CsKMgPb in Ama2, #40 by HSE (remark: doubtful: it includes the strain energy of another functional's geometry) -> structural energy difference relative to the P21/m form 8.69 meV per atom
BaBi2 in Fd-3m, #227 by r²SCAN (remark: doubtful) -> structural energy difference relative to the P21/m form 152.4 meV per atom
VHg in Pm-3m, #221 by RPA@PBEsol (remark: not the ground state; doubtful: it includes the strain energy of another functional's geometry) -> structural energy difference relative to the P21/m form 130.6 meV per atom
VAu in R-3m, #166 by RPA@PBEsol (remark: doubtful: it includes the strain energy of another functional's geometry) -> structural energy difference relative to the P21/m form 143.4 meV per atom
La2NiCu in Fm-3m, #225 by HSE (remark: doubtful: it includes the strain energy of another functional's geometry) -> structural energy difference relative to the P21/m form 58.23 meV per atom
plutonium in Fm-3m, #225 by MACE-MPA-0 (machine-learned potential) (remark: not the ground state) -> structural energy difference relative to the P21/m form 235.0 meV per atom
CoRhAs2 in P-3m1, #164 by RPA@r2SCAN -> structural energy difference relative to the P21/m form 61.10 meV per atom
AlSBr in R3m, #160 by r2SCAN0 (remark: doubtful: it includes the strain energy of another functional's geometry) -> structural energy difference relative to the P21/m form 16.93 meV per atom
AuAg in R-3m by PET-MAD-S 1.6 (machine-learned potential) -> structural energy difference relative to the P21/m form -2.63 meV per atom
La2CoAg in P2/m by PET-OMat-S (machine-learned potential) -> structural energy difference relative to the P21/m form 50.91 meV per atom
SrScAgTe3 in C2/m, #12 by DFT-LDA (remark: doubtful: it includes the strain energy of another functional's geometry) -> structural energy difference relative to the P21/m form 62.47 meV per atom
KHCl2 in R-3m by DFT-LDA (remark: doubtful: it includes the strain energy of another functional's geometry) -> structural energy difference relative to the P21/m form -12.15 meV per atom